Computed values

Measurements on undoped Ta2O5 (phase not stated) find a band gap of 4.0 eV (approximate). LDA predicts that a N_O center (site 1 of 3) in B-Ta2O5 (10% N doping) has a calculated largest spacing between adjacent energy levels near the Fermi level of 2.132 eV and a calculated gap between the highest occupied and lowest unoccupied levels of 0.000 eV.

PET-OMAD-S (machine-learned potential) gives WMoTe4 (Pmn21, #31) (remark: doubtful: it includes the strain energy of another functional's geometry) a ΔEf of -0.15 eV per atom.

WC predicts that IrNiGaBi(100) (Pmn21, #31) (thickness t = 7.8 Å) has a work function of 4.32 eV.

r²SCAN predicts that P substituting for N (next to 1 Hf, 3 Nb and 2 Ta) in HfTaNb4N6 (Pm) (1 in 12) has an electronic density of states near the Fermi level (within about 0.4 eV) of 0.289 states/eV per atom.

PBEsol gives IrPd2Ni5Si8 (Pm) (remark: doubtful: it includes the strain energy of another functional's geometry) a ΔEf of -0.59 eV per atom.

PBE gives Pd4Se (P-421c, #114) an electronic density of states near the Fermi level (within about 0.2 eV) of 0.465 states/eV per atom.

When ZrO2 (P21/c) is measured, the formation enthalpy is -1097.5 kJ/mol (baddeleyite, 298.15 K). PBEsol predicts that monoclinic ZrO2 (P21/c, #14) (remark: doubtful: it includes the strain energy of another functional's geometry) has a ΔEf of -3.55 eV per atom.

PBE predicts that a neutral Si vacancy (next to 6 Ni and 3 Pd) in PdNiSi (P31m) (27-atom cell) has an average nearest-neighbor outward relaxation at the defect site of -0.040 angstrom and a maximum atomic displacement in the host lattice of 0.056 angstrom.